First-principles data

Crystal  Symmetry  Case  Functional  Lower vibrational energy ħω of S perpendicular to the migration path (host atoms fixed) [meV]  Energy ħω of the higher of the two S modes transverse to the diffusion path (frozen lattice) [meV]
tungsten silicide (WSi2)  I4/mmm  interstitial S diffusion, rate-limiting transition state for 3D diffusion, S with 4 Si and 2 W neighbors  r2SCAN  36  43